Calculated properties

- CrAsS4, atomically thin sheet, +1.5% in-plane biaxial strain: r2SCAN meta-GGA (remark: not the ground state) mean distance to the nearest neighbour 2.219 Å, height between the outermost atoms 3.604 Å, shortest distance from S to its first shell of neighbours 2.149 Å, longest distance from S to its first shell of neighbours 2.483 Å
- Ca3BN2Br3 (space group R32), ε_biax = +3% in the (0001) plane, all other strains zero: r2SCAN meta-GGA mean distance to the nearest neighbour 2.229 Å, shortest distance from Ca to its first shell of neighbours 2.327 Å, longest distance from Ca to its first shell of neighbours 2.383 Å
- HfPt2CoSi4 (space group Pm), in the unit cell of TiPt2CoSi4: DFT (PBE) mean distance to the nearest neighbour 2.411 Å, mean distance from the Hf site to its 10 nearest neighbours 2.701 Å
- MgSnO2 (space group P21/m), shear strain of +1.2% between the [001] and [010] directions: r²SCAN+D3(BJ) mean distance to the nearest neighbour 2.022 Å, shortest distance from Mg to its first shell of neighbours 1.979 Å, longest distance from Mg to its first shell of neighbours 2.004 Å
- HfVO4, atomically thin sheet: DFT (PBEsol) mean distance to the nearest neighbour 1.966 Å, height between the outermost atoms 1.940 Å, lattice constant a 3.088 Å, lattice constant b 5.257 Å, mean distance from the O site to its 3 nearest neighbours 2.011 Å
- BaFCl (space group P4/nmm), in the unit cell of PbFCl: r2SCAN meta-GGA mean distance to the nearest neighbour 2.742 Å, mean distance from the Ba site to its 4 nearest neighbours 2.564 Å
- ordered In0.5Ga0.5S, atomically thin sheet: DFT (PBE) mean distance to the nearest neighbour 2.463 Å, height between the outermost atoms 4.946 Å, lattice constant a 3.769 Å, mean distance from the S site to its 3 nearest neighbours 2.463 Å
- Nb2O3Se (space group P3m1), ε_biax = +3% in the (0001) plane, all other strains zero: PBE+D3(BJ) mean distance to the nearest neighbour 2.201 Å, shortest distance from O to its first shell of neighbours 2.072 Å, longest distance from O to its first shell of neighbours 2.308 Å
- MnBr2, atomically thin sheet, in the unit cell of MnCl2: DFT (PBE) mean distance to the nearest neighbour 2.665 Å, height between the outermost atoms 3.174 Å, mean distance from the Br site to its 3 nearest neighbours 2.665 Å
- ordered Sc2Se1.5Te1.5 (space group C2), shear strain of +3.6% between the [010] and [001] directions: DFT (PBEsol) mean distance to the nearest neighbour 2.708 Å, shortest distance from Te to its first shell of neighbours 2.816 Å, longest distance from Te to its first shell of neighbours 2.951 Å
- PbGeSi (space group Imma), in the unit cell of SnGeSi: DFT (PBEsol) mean distance to the nearest neighbour 2.467 Å, mean distance from the Pb site to its 4 nearest neighbours 2.729 Å
- BaSe (space group Fm-3m), on the lattice of PbSe: r2SCAN meta-GGA mean distance to the nearest neighbour 3.089 Å, mean distance from the Ba site to its 6 nearest neighbours 3.089 Å
- berlinite-type BPO4, ε_biax = +3% in the (0001) plane, all other strains zero: DFT (PBEsol) mean distance to the nearest neighbour 1.483 Å, shortest distance from B to its first shell of neighbours 1.472 Å, longest distance from B to its first shell of neighbours 1.472 Å
- hexagonal WC, ε_biax = -4.5% in the (0001) plane, all other strains zero: DFT (PBEsol) mean distance to the nearest neighbour 2.136 Å, shortest distance from W to its first shell of neighbours 2.136 Å, longest distance from W to its first shell of neighbours 2.136 Å
- GeSiN2O (space group P21), ε_biax = +2% in the (100) plane, all other strains zero: DFT (PBE) mean distance to the nearest neighbour 1.717 Å, shortest distance from O to its first shell of neighbours 1.646 Å, longest distance from O to its first shell of neighbours 1.787 Å
- LiAg2In (space group Fm-3m), in the unit cell of LiAg2Ge: DFT (PBEsol) mean distance to the nearest neighbour 2.728 Å, mean distance from the In site to its 8 nearest neighbours 2.728 Å